Simulation summary

Q: What does optB88-vdW give for Y6ZnTe2 [P-62m]?
A: The density of electronic states g(E) within roughly 0.4 eV on either side of the Fermi level is 1.280 states/eV per atom.